According to r²SCAN, a neutral vacant Al site (site 1 of 5) in InAl5P6 [P3m1, No. 156] (48-atom cell, μ_i = μ_i(pure element)) has a formation energy of 5.0 eV.
At the r2SCAN+rVV10 level, a neutral vacant Ge site (site 2 of 2) in Ge2BiSbTe5 [R3m, No. 160] (36-atom cell, μ_i = μ_i(pure element)) shows a formation energy of 0.4 eV.
At the GGA-PBEsol level, a neutral vacant Al site in InAlN2 [P3m1, No. 156] (36-atom cell, μ_i = μ_i(pure element)) shows a formation energy of 8.7 eV.
At the GGA-PBEsol level, a neutral vacant N site (next to 6 Hf) in Hf2ZrCN2 [P3m1, No. 156] (24-atom cell, μ_i = μ_i(pure element)) (remark: doubtful) shows a formation energy of 3.6 eV.
At the GGA-PBE level, a neutral vacant Ta site (site 1 of 2) in Ta3NbN4 [Cmm2, No. 35] (32-atom cell, μ_i = μ_i(pure element)) shows a formation energy of 3.3 eV.
At the MACE-MPA-0 (machine-learned potential) level, neutral interstitial S in Cd5STe4 [Cm, No. 8] (30-atom cell, μ_i = μ_i(pure element)) shows a formation energy of 0.6 eV.
According to GGA-PBE, a neutral Ba vacancy in Ba2AlTaO6 [P4/mmm] (40-atom cell, from the pure elements) (remark: doubtful) has a formation energy of 7.9 eV.
At the MACE-MPA-0+D3(BJ) (machine-learned potential) level, a neutral P-on-Al antisite (next to 2 As, 1 P and 1 Sb) in Al4PAs2Sb [Pmm2] (32-atom cell, from the pure elements) shows a formation energy of 1.9 eV.